{"compound": "ErScBi2", "space_group": "P-3m1", "method": "r²SCAN+rVV10", "density ρ [g/cm^3]": 9.01, "E_compound − E_competing phases [meV atom⁻¹]": 30, "density of states at the Fermi level [per eV per atom]": 0.17}
{"compound": "CsIr2Ge2", "space_group": "I4/mmm", "method": "r²SCAN", "density ρ [g/cm^3]": 8.79, "E_compound − E_competing phases [meV atom⁻¹]": 22, "energy of cohesion [eV atom⁻¹]": 4.85, "density of states at the Fermi level [per eV per atom]": 0.54}
{"compound": "Ba3NiAs2Cl4", "space_group": "P21/m", "method": "r²SCAN+rVV10", "remark": "the magnetic order is undecided", "largest atomic magnetic moment [μ_B]": 0.22, "magnetization [T]": 0.02, "unsigned degree of spin polarisation at EF [%]": 38, "min(E_non-FM) − EFM [meV per magnetic atom]": -1}
{"compound": "CsMnN2", "space_group": "Fd-3m", "method": "r²SCAN", "calculated band gap [eV]": 0.00}